First-principles data

Compound  Theory  Remark  Result
Na adatom on Ir(100)  transition-state theory on r2SCAN+rVV10  this method missed its lab check on barriers; only a scale, as the barrier is under 3 kT  hopping rate per path in the easiest direction at 400 °C 2.1e+11 s⁻¹
isolated W atom on Cu(100) precovered with 1/4 monolayer of N  transition-state theory on RPBE  not checked against measurements; the adatom is metastable, as it's lower once it enters or rearranges the surface; the added element's arrangement is assumed; the prefactor is assumed, and may be tenfold off  hopping rate per path in the easiest direction at 25 °C 1.2e-19 s⁻¹; hopping rate per path in the easiest direction at 100 °C 3.5e-13 s⁻¹; hopping rate per path in the easiest direction at 250 °C 9e-06 s⁻¹; hopping rate per path in the easiest direction at 400 °C 0.12 s⁻¹